Relaxed structures from a DFT study of Co on Y's site in YAl3N4 (Cm)

They can include metastable forms and reference structures, such as a clean host or a free molecule. Learned potentials proposed many of the starting structures, and made any amorphous part.

A periodic cell (Al27CoN36Y8, charge +2, net moment 4 μB), relaxed in HSE06 with forces of up to 0.20 eV/Å left:
72
Lattice="0 -9.8123 0 9.1326 0 5.0285 -8.6343 -4.9061 5.0669" pbc="T T T"
Y 0.041 -3.128 0.058
N 0.133 -4.897 1.225
N 0.131 -8.506 1.258
N 0.118 -1.18 1.257
Al 1.825 -4.905 2.05
Al 1.918 -8.249 2.093
Al 1.944 -1.55 2.085
Al -1.433 -11.388 2.425
Al -1.405 -8.248 2.421
Al -1.34 -4.91 2.366
N -1.168 -6.586 3.328
N -1.179 -3.233 3.324
N -1.211 -9.824 3.44
N 4.731 -4.906 3.421
N 4.763 -8.192 3.464
N 4.748 -1.624 3.465
N 1.32 -8.191 3.921
N 1.285 -4.904 3.911
N 1.305 -1.618 3.892
N -4.637 -9.812 3.987
N -4.642 -6.523 4
N -4.647 -3.291 3.993
Al 0.43 -6.554 4.415
Al 0.42 -3.261 4.405
Al -5.531 -11.453 4.483
Al 0.418 -9.808 4.47
Al -5.532 -8.173 4.482
Al 6.358 -8.154 4.493
Al 6.362 -4.905 4.459
Al 6.348 -1.657 4.488
Al -5.542 -4.907 4.559
Y -2.656 -6.53 5.022
Y 3.21 -4.915 5.028
Y -2.665 -3.29 5.021
Y -8.595 -11.563 5.087
Y -2.702 -9.813 5.076
Y 3.237 -8.171 5.063
Y 3.22 -1.644 5.063
N -2.571 -11.479 6.379
N 3.314 -9.815 6.394
N -2.567 -8.149 6.387
N 3.313 -6.516 6.427
N -2.507 -4.91 6.411
N 3.31 -3.306 6.418
N -5.881 -11.48 6.516
N 0.086 -9.812 6.492
N 5.998 -8.183 6.501
N -5.888 -8.134 6.51
N 0.115 -6.545 6.486
N 6.006 -4.909 6.492
N 0.115 -3.268 6.482
N 5.993 -1.635 6.494
N -5.724 -4.898 6.563
Al -0.858 -11.452 7.136
Al 5.011 -9.812 7.14
Al -0.853 -8.172 7.145
Al 5.033 -6.518 7.148
Al -0.791 -4.907 7.109
Al 5.027 -3.302 7.143
Al -4.02 -11.467 7.524
Al 1.833 -9.813 7.513
Al -4.022 -8.161 7.523
Al 1.827 -6.561 7.516
Al -3.984 -4.906 7.527
Al 1.827 -3.261 7.512
N 1.965 -11.448 8.496
N 1.949 -8.182 8.516
N 1.831 -4.914 8.664
N -1.376 -11.452 9.024
N -1.365 -8.167 9.038
N -1.243 -4.912 9.088
Co 0.433 -4.927 9.926

A periodic cell (Al27CoN36Y8, charge +2, net moment 6 μB), relaxed in HSE06:
72
Lattice="0 -9.8123 0 9.1326 0 5.0285 -8.6343 -4.9061 5.0669" pbc="T T T"
Y 0.038 -6.669 0.049
Y 0.037 -3.145 0.053
N 0.132 -4.908 1.237
N 0.132 -8.54 1.264
N 0.132 -1.267 1.261
Al 1.948 -8.235 2.074
Al 1.832 -4.906 2.052
Al 1.949 -1.571 2.076
Al -1.425 -11.401 2.42
Al -1.428 -8.221 2.419
Al -1.348 -4.909 2.379
N -1.195 -6.577 3.346
N -1.192 -3.237 3.341
N -1.205 -9.811 3.411
N 4.729 -4.907 3.429
N 4.757 -8.188 3.467
N 4.756 -1.626 3.466
N 1.306 -8.189 3.886
N 1.283 -4.905 3.909
N 1.307 -1.621 3.887
N -4.633 -9.809 3.981
N -4.651 -6.518 3.996
N -4.647 -3.288 3.994
Al 0.413 -6.549 4.407
Al 0.413 -3.262 4.404
Al -5.527 -11.449 4.48
Al 0.415 -9.811 4.451
Al -5.53 -8.172 4.481
Al 6.357 -8.151 4.492
Al 6.357 -4.905 4.463
Al 6.356 -1.658 4.492
Al -5.547 -4.902 4.556
Y -2.675 -6.527 5.035
Y 3.207 -4.906 5.032
Y -2.671 -3.288 5.033
Y -2.693 -9.812 5.064
Y 3.219 -8.163 5.058
Y 3.22 -1.647 5.059
N -2.562 -11.469 6.383
N 3.314 -9.812 6.386
N -2.562 -8.158 6.385
N 3.304 -6.515 6.425
N -2.503 -4.907 6.423
N 3.307 -3.297 6.423
N -5.863 -11.472 6.511
N 0.094 -9.811 6.479
N 5.99 -8.173 6.494
N -5.869 -8.146 6.511
N 0.118 -6.546 6.483
N 6.002 -4.905 6.494
N 0.119 -3.264 6.484
N 5.994 -1.634 6.493
N -5.721 -4.904 6.563
Al -0.85 -11.448 7.139
Al 5.013 -9.812 7.134
Al -0.85 -8.174 7.14
Al 5.024 -6.512 7.146
Al -0.784 -4.905 7.115
Al 5.026 -3.296 7.145
Al 1.824 -13.064 7.517
Al -4.014 -11.459 7.524
Al 1.837 -9.813 7.511
Al -4.015 -8.167 7.524
Al 1.823 -6.561 7.52
Al -3.981 -4.907 7.533
N 1.958 -11.442 8.512
N 1.954 -8.185 8.514
N 1.835 -4.904 8.662
N -1.366 -11.448 9.032
N -1.367 -8.173 9.033
N -1.242 -4.904 9.091
Co 0.438 -4.91 9.934

A periodic cell (Al27CoN36Y8, charge +2), relaxed in DD-RSH-CAM:
72
Lattice="0 -9.8123 0 9.1326 0 5.0285 -8.6343 -4.9061 5.0669" pbc="T T T"
Co -0.016 -9.813 0.01
N 0.111 -8.499 1.113
N 0.112 -1.311 1.113
N 0.14 -4.905 1.269
Al 1.907 -8.25 2.04
Al 1.908 -1.559 2.04
Al 1.835 -4.904 2.059
Al -1.399 -11.373 2.4
Al -1.4 -8.249 2.398
Al -1.343 -4.905 2.381
N -1.188 -6.589 3.334
N -1.188 -3.221 3.335
N -1.226 -9.81 3.424
N 4.708 -4.906 3.428
N 4.789 -8.196 3.49
N 4.786 -1.617 3.49
N 1.299 -8.19 3.858
N 1.288 -4.904 3.92
N 1.295 -1.62 3.857
N -4.642 -9.81 3.966
N -4.649 -6.508 4.011
N -4.651 -3.299 4.009
Al 0.396 -9.81 4.425
Al 0.417 -6.552 4.386
Al 0.415 -3.258 4.385
Al -5.529 -11.448 4.479
Al -5.528 -8.172 4.48
Al 6.378 -8.132 4.526
Al 6.329 -4.905 4.454
Al 6.376 -1.679 4.526
Al -5.542 -4.905 4.597
Y 3.214 -8.15 5.043
Y -2.657 -6.515 5.043
Y -2.661 -3.299 5.043
Y 3.21 -1.662 5.043
Y -8.609 -11.509 5.059
Y -2.713 -9.814 5.053
Y -8.609 -8.115 5.058
Y 3.201 -4.907 5.05
N 3.323 -9.813 6.347
N -2.572 -11.474 6.373
N -2.573 -8.154 6.374
N 3.292 -6.511 6.448
N 3.292 -3.302 6.448
N -5.865 -11.481 6.514
N 0.092 -9.812 6.474
N 5.992 -8.171 6.503
N -5.866 -8.14 6.514
N 0.121 -6.553 6.496
N -2.471 -4.907 6.469
N 5.992 -4.904 6.5
N 0.123 -3.259 6.498
N 5.994 -1.639 6.503
N -5.718 -4.904 6.576
Al -0.866 -11.441 7.127
Al 5.012 -9.811 7.123
Al -0.866 -8.183 7.127
Al -0.744 -4.906 7.146
Al 5.021 -6.511 7.16
Al 5.02 -3.298 7.159
Al 1.808 -13.036 7.533
Al -4.013 -11.467 7.527
Al 1.858 -9.812 7.48
Al -4.013 -8.158 7.527
Al 1.807 -6.587 7.531
Al -3.972 -4.907 7.552
N 1.979 -11.422 8.492
N 1.98 -8.201 8.49
N 1.75 -4.905 8.788
N -1.393 -11.431 9.015
N -1.393 -8.19 9.015
N -1.105 -4.903 9.182

A periodic cell (Al27CoN36Y8, charge +2, net moment 4 μB), relaxed in DD-RSH-CAM with forces of up to 0.17 eV/Å left:
72
Lattice="0 -9.8123 0 9.1326 0 5.0285 -8.6343 -4.9061 5.0669" pbc="T T T"
Y 0.038 -6.662 0.043
Y 0.039 -3.138 0.06
N 0.124 -4.902 1.231
N 0.137 -8.519 1.28
N 0.13 -1.233 1.272
Al 1.944 -8.243 2.101
Al 1.821 -4.905 2.054
Al 1.957 -1.561 2.097
Al -1.431 -11.392 2.433
Al -1.418 -8.235 2.433
Al -1.347 -4.908 2.384
N -1.178 -6.582 3.34
N -1.18 -3.231 3.334
N -1.205 -9.816 3.431
N 4.739 -4.906 3.428
N 4.76 -8.189 3.464
N 4.754 -1.625 3.464
N 1.323 -8.193 3.915
N 1.281 -4.905 3.911
N 1.318 -1.616 3.902
N -4.641 -9.81 3.99
N -4.649 -6.522 3.994
N -4.65 -3.289 3.99
Al 0.423 -6.556 4.406
Al 0.421 -3.256 4.399
Al -5.534 -11.454 4.478
Al 0.419 -9.81 4.464
Al -5.536 -8.17 4.479
Al 6.359 -8.159 4.484
Al -5.548 -4.905 4.549
Al 6.361 -4.905 4.466
Al 6.357 -1.653 4.481
Y -2.672 -6.534 5.027
Y 3.213 -4.912 5.021
Y -2.674 -3.284 5.025
Y -2.701 -9.812 5.075
Y 3.233 -8.164 5.068
Y 3.227 -1.648 5.069
N -2.568 -11.471 6.384
N 3.319 -9.813 6.398
N -2.567 -8.157 6.389
N 3.31 -6.515 6.42
N -2.516 -4.908 6.396
N 3.311 -3.303 6.414
N -5.884 -11.475 6.516
N 0.093 -9.813 6.492
N 5.998 -8.18 6.501
N -5.888 -8.141 6.514
N 0.112 -6.545 6.484
N 6.005 -4.907 6.503
N 0.112 -3.267 6.483
N 5.997 -1.633 6.498
N -5.726 -4.902 6.569
Al -0.856 -11.451 7.134
Al 5.014 -9.812 7.144
Al -0.853 -8.174 7.138
Al 5.024 -6.517 7.144
Al -0.805 -4.907 7.102
Al 5.023 -3.297 7.142
Al -4.011 -11.463 7.53
Al 1.84 -9.814 7.514
Al -4.013 -8.164 7.53
Al 1.828 -6.559 7.51
Al -3.976 -4.906 7.527
Al 1.83 -3.259 7.506
N 1.954 -11.448 8.509
N 1.947 -8.182 8.518
N 1.855 -4.911 8.63
N -1.366 -11.45 9.029
N -1.361 -8.172 9.036
N -1.271 -4.908 9.064
Co 0.431 -4.904 9.857
